First-principles data

When monoclinic wolframite ScNbO<sub>4</sub> is calculated with G0W0@r²SCAN, the theoretical E<sub>g</sub>,dir − E<sub>g</sub> (G0W0, no excitonic effects) is 0.04 eV.
We ran G0W0@r²SCAN on LaCO [C2/m] and found that its theoretical E<sub>g</sub>,dir − E<sub>g</sub> (G0W0, no excitonic effects) is 0.00 eV.
We ran G0W0@r²SCAN on InVO<sub>2</sub>(SeO<sub>3</sub>)<sub>2</sub> [Pm] and found that its theoretical E<sub>g</sub>,dir − E<sub>g</sub> (G0W0, no excitonic effects) is 0.00 eV.
We ran G0W0@r²SCAN on olivine-type Mg<sub>2</sub>SiSe<sub>4</sub> and found that its theoretical E<sub>g</sub>,dir − E<sub>g</sub> (G0W0, no excitonic effects) is 0.00 eV.
We ran G0W0@r²SCAN on ScInTe<sub>3</sub> [Cmc2<sub>1</sub>] and found that its theoretical E<sub>g</sub>,dir − E<sub>g</sub> (G0W0, no excitonic effects) is 0.09 eV.
We ran G0W0@r²SCAN on Sc<sub>2</sub>GeTe<sub>4</sub> [P2/m] and found that its theoretical E<sub>g</sub>,dir − E<sub>g</sub> (G0W0, no excitonic effects) is 0.00 eV.
We ran G0W0@r²SCAN on CdGe<sub>2</sub>O<sub>5</sub> [P-1] and found that its theoretical E<sub>g</sub>,dir − E<sub>g</sub> (G0W0, no excitonic effects) is 0.19 eV.
When KNa<sub>2</sub>BN<sub>2</sub> [I4/mmm] is calculated with G0W0@r²SCAN, the theoretical E<sub>g</sub>,dir − E<sub>g</sub> (G0W0, no excitonic effects) is 0.39 eV.